When ZnSe (F-43m) is measured, the band gap is 2.7 eV (p-type). r2SCAN meta-GGA gives the (1 1 0) facet of zincblende ZnSe (space group F4̄3m, cubic) (8.0 Å thick film) a theoretical Eg^dir of 2.427 eV.